{"compound": "ZnSnCl6", "space_group": "R-3, #148", "method": "PET-MAD-S 1.6+D3(BJ) (machine-learned potential)", "formation energy [eV/atom]": -1.21}
{"compound": "SnSi11", "space_group": "P3m1, #156", "method": "r2SCAN", "formation energy [eV/atom]": 0.08}
{"compound": "wakefieldite (yttrium vanadate)", "method": "PBEsol", "bulk modulus [GPa]": 138, "measured": "bulk modulus 138 GPa"}
{"compound": "Cu2InGaTe4", "space_group": "I-42m", "method": "PBEsol", "bulk modulus [GPa]": 53}
{"compound": "ScGaAl2N4", "space_group": "Cmmm, #65", "system": "-1.5% [100] uniaxial strain", "method": "B1WC", "theoretical smallest direct gap [eV]": 3.541}
{"compound": "Ru5GeSi4", "space_group": "P4/mmm", "method": "SevenNet-l3i5 (machine-learned potential)", "elastic constant C44 [GPa]": 41.74, "Poisson's ratio (Hill average)": 0.407, "longitudinal speed of sound in a polycrystal [km/s]": 6.104, "transverse speed of sound in a polycrystal [km/s]": 2.414, "elastic Debye temperature [K]": 346.4}
{"compound": "AsTe3", "space_group": "Pmmm, #47", "system": "in the SbTe3 lattice", "method": "N12", "remark": "doubtful", "density of states within about 0.2 eV of the Fermi level [states/eV per atom]": 0.587, "mean Fermi velocity [10⁵ m/s]": 11.68}
{"compound": "AuAlTe2", "space_group": "I-42d, #122", "method": "PBEsol", "lowest optical phonon at the zone centre (negative if imaginary) [cm⁻¹]": 23.49}
{"compound": "HfTeSe", "space_group": "C2/m", "method": "HSEsol", "theoretical band gap [eV]": 0.29}
{"compound": "In2BP3", "space_group": "Imm2", "method": "optB88-vdW", "volume [Å³/atom]": 20.6}
{"compound": "Cd3HgSe2STe", "space_group": "Cm", "method": "Stillinger-Weber (force field)", "volume [Å³/atom]": 28.4}
{"compound": "TeSeO6", "space_group": "Pnn2, #34", "method": "MACE-MPA-0 (machine-learned potential)", "bulk modulus [GPa]": 81}